MgP4 (space group P21/c) by r2SCAN => DOS effective mass m_d* of the conduction band 0.84 m₀, electron effective density of states (Nc) at 300 K 1.9e+19 per cm³, energy separation to the next conduction band 0.69 eV, effective mass of holes 0.50 m₀, effective hole mass for density of states calculations 0.54 m₀, effective DOS N_v (T = 300 K) 1e+19 per cm³
cubic CePt4In (space group F-43m, #216) by r2SCAN => EFG V_zz (Ce) 0.00 ×10²¹ V/m², EFG V_zz (In) 0.00 ×10²¹ V/m²
monoclinic Cu2GaSe2S (space group Cc, #9) by r2SCAN => bulk modulus B 76 GPa
orthorhombic NaAg3Cl6 (space group Cmmm, #65) by r²SCAN+rVV10 => enthalpy of formation -0.89 eV/atom